ordered Hf0.5Zr0.5O2 [No. 7], Sr–Mg defect pair (Sr(Hf)–Mg(Hf)), polar o-phase, (001) planes stacked Hf/Zr/Hf/Zr, q = 0 by r²SCAN (remark: such values missed their lab check) => initial-state ΔBE(O 1s) vs. defect-free crystal (single atom at r = 2.9 Å from defect center) 2.51 eV, initial-state ΔBE(O 1s) vs. defect-free crystal (single atom at r = 3.2 Å from defect center) -0.43 eV, initial-state ΔBE(O 1s) vs. defect-free crystal (single atom at r = 3.3 Å from defect center) -0.38 eV, initial-state ΔBE(O 1s) vs. defect-free crystal (single atom at r = 3.7 Å from defect center) -0.35 eV, initial-state O 1s core-level shift (CLS, binding-energy scale) from the perfect lattice for one atom in the shell 3.8 Å from the defect center, ranked 3rd of the shell's 3 site classes by decreasing value -0.27 eV, initial-state O 1s core-level shift (ΔBE) from pristine bulk for one atom in the shell 3.8 Å from the defect center, ranked 2nd of the shell's 3 site classes by decreasing value 0.26 eV
monoclinic ZrO2 [P21/c], Sr on Zr's site next to a vacancy of O, charge 0, on the O site with 3 Zr at 2.05 to 2.16 Å by r²SCAN (remark: such values missed their lab check) => initial-state ΔBE(O 1s) vs. defect-free crystal (single atom at r = 2.4 Å from defect center) -0.24 eV, initial-state ΔBE(O 1s) vs. defect-free crystal (single atom at r = 2.5 Å from defect center) -0.65 eV, initial-state O 1s BE shift vs. pristine bulk (one atom at 2.6 Å from the defect center, lower-valued of 2 distinct environments there) -0.41 eV, initial-state O 1s core-level binding energy shift relative to the pristine crystal for an atom 2.6 Å from the defect center (higher value of 2 inequivalent site types at that distance) 0.36 eV, initial-state ΔBE(O 1s) vs. defect-free crystal (single atom at r = 2.7 Å from defect center) -0.32 eV, initial-state O 1s core-level shift (CLS, binding-energy scale) from the perfect lattice for one atom in the shell 3.0 Å from the defect center, ranked 3rd of the shell's 3 site classes by decreasing value 0.07 eV
tetragonal TiSrO3, Nb–Mg defect pair (Nb(Ti)–Mg(Ti)), charge state -1 by r²SCAN (remark: such values missed their lab check) => initial-state ΔBE(O 1s) vs. defect-free crystal (single atom at r = 0.2 Å from defect center) -0.04 eV, initial-state O 1s BE shift vs. pristine bulk (one atom at 2.7 Å from the defect center, lower-valued of 2 distinct environments there) -0.31 eV, initial-state O 1s core-level binding energy shift relative to the pristine crystal for an atom 2.7 Å from the defect center (higher value of 2 inequivalent site types at that distance) 0.19 eV, oxygen 1s initial-state chemical shift in binding energy, referenced to the perfect lattice and averaged over the 2 atoms in the lower-valued of 2 distinct sets lying 2.8 Å from the centre of the defect -0.34 eV, O 1s BE(defective) − BE(pristine), initial state only, 2-atom mean for the higher-valued of 2 kinds of site at 2.8 Å from the defect centre 0.23 eV, initial-state O 1s BE shift vs. pristine bulk (one atom at 2.9 Å from the defect center, lower-valued of 2 distinct environments there) -0.36 eV
cubic Sc2O3 [No. 206], H–H defect pair (H(i)–H(i)), charge state 0 by r²SCAN (remark: such values missed their lab check) => oxygen 1s initial-state chemical shift in binding energy, referenced to the perfect lattice and averaged over the 2 atoms in the lower-valued of 2 distinct sets lying 2.2 Å from the centre of the defect -0.07 eV, initial-state O 1s core-level binding energy shift relative to the pristine crystal for an atom 2.2 Å from the defect center (higher value of 2 inequivalent site types at that distance) -0.01 eV, initial-state ΔBE(O 1s) vs. defect-free crystal (single atom at r = 2.3 Å from defect center) -0.04 eV, initial-state O 1s BE shift vs. pristine bulk (one atom at 2.4 Å from the defect center, lower-valued of 2 distinct environments there) -0.07 eV, initial-state O 1s core-level binding energy shift relative to the pristine crystal for an atom 2.4 Å from the defect center (higher value of 2 inequivalent site types at that distance) 0.00 eV, average change in oxygen 1s binding energy from its perfect-crystal value for 2 atoms 3.6 Å from the defect center (initial-state approximation) 0.02 eV
zircon-type HfSiO4, H–La defect pair (H(i)–La(Hf)), charge state 0 by r²SCAN (remark: such values missed their lab check) => initial-state ΔBE(O 1s) vs. defect-free crystal (single atom at r = 3.1 Å from defect center) -0.46 eV, initial-state ΔBE(O 1s) vs. defect-free crystal (single atom at r = 3.2 Å from defect center) 0.17 eV, initial-state ΔBE(O 1s) vs. defect-free crystal (single atom at r = 3.3 Å from defect center) -0.31 eV, initial-state ΔBE(O 1s) vs. defect-free crystal (single atom at r = 3.4 Å from defect center) -0.51 eV, initial-state ΔBE(O 1s) vs. defect-free crystal (single atom at r = 3.6 Å from defect center) 0.05 eV, initial-state ΔBE(O 1s) vs. defect-free crystal (single atom at r = 3.8 Å from defect center) -0.31 eV
m-HfO2, Ta–Si defect pair (Ta(Hf)–Si(Hf)), charge state -1 by r²SCAN (remark: such values missed their lab check) => initial-state O 1s BE shift vs. pristine bulk (one atom at 3.2 Å from the defect center, lower-valued of 2 distinct environments there) -0.85 eV, initial-state O 1s core-level binding energy shift relative to the pristine crystal for an atom 3.2 Å from the defect center (higher value of 2 inequivalent site types at that distance) -0.73 eV, initial-state ΔBE(O 1s) vs. defect-free crystal (single atom at r = 3.4 Å from defect center) -0.34 eV, initial-state ΔBE(O 1s) vs. defect-free crystal (single atom at r = 3.5 Å from defect center) 0.01 eV, initial-state ΔBE(O 1s) vs. defect-free crystal (single atom at r = 3.7 Å from defect center) 0.12 eV, initial-state ΔBE(O 1s) vs. defect-free crystal (single atom at r = 4.0 Å from defect center) 0.12 eV
α-Al2O3 [No. 167], Y–La defect pair (Y(Al)–La(Al)), charge state 0 by r²SCAN (remark: such values missed their lab check) => average change in oxygen 1s binding energy from its perfect-crystal value for 2 atoms 3.0 Å from the defect center (initial-state approximation) -0.51 eV, initial-state ΔBE(O 1s) vs. defect-free crystal (single atom at r = 3.3 Å from defect center) 0.32 eV, initial-state ΔBE(O 1s) vs. defect-free crystal (single atom at r = 3.5 Å from defect center) -0.38 eV, initial-state O 1s core-level shift (CLS, binding-energy scale) from the perfect lattice for one atom in the shell 3.6 Å from the defect center, ranked 3rd of the shell's 3 site classes by decreasing value -0.45 eV, initial-state O 1s core-level shift (ΔBE) from pristine bulk for one atom in the shell 3.6 Å from the defect center, ranked 2nd of the shell's 3 site classes by decreasing value -0.26 eV, O 1s binding energy shift from the defect-free crystal in the initial-state approximation, for one atom 3.6 Å from the defect centre (highest value of 3 site types at this distance) 0.39 eV